{"formula": "RaInIO6", "sg": "P312, trigonal", "xc": "r2SCAN meta-GGA", "density of states effective mass for electrons [m_0]": 0.47, "effective density of states at the conduction band edge at 300 K [cm^-3]": 8e+18, "energy separation to the next conduction band [eV]": 3.19, "hole effective mass [m_0]": 6.0, "density of states effective mass of holes [m_0]": 17, "NV (300 K) [cm^-3]": 1.7e+21}